First-principles data

Q: What does DFT-LDA give for hexagonal ScZn$_{2}$ (space group #194)?
A: The electronic DOS in a window of about ±0.4 eV centered on the Fermi energy is 0.889 states/eV per atom.

Q: What does r2SCAN meta-GGA give for In3AlN4 (space group Pmm2)?
A: The computed largest energy gap near the Fermi level is 0.584 eV and the computed highest occupied to lowest unoccupied eigenvalue gap is 0.584 eV.

Task: estimate the DFT-LDA result for monoclinic In$_{2}$AlGa$_{3}$Te$_{5}$Se (space group #8).
Answer: orientationally averaged effective hole mass (harmonic average) 0.338 m₀

Task: estimate the PBEsol+SOC result for cubic CmO$_{2}$ (space group #225) (remark: doubtful).
Answer: computed E$_{gap}$ 0.00 eV